DFT results

Crystal	Symmetry	System	Functional	Result
TiWAl6	P4/mmm	-2.4% biaxial strain in the (001) plane, other dimensions held	PET-OMAD-S (machine-learned potential)	strain energy per atom 18.57 meV/atom; mean biaxial stress (tension positive) -8.392 GPa
Nb3Mo3AgAl	Pmm2, no. 25	-	PET-OMat-S (machine-learned potential)	lowest zone-center optical phonon frequency (negative if imaginary) 82.77 1/cm